Calculated properties

At the PBE+D3(BJ) level, a sheet of PtSe2 (two layers, turned 180°, Se over Se) shows an ionization potential of 5.34 eV.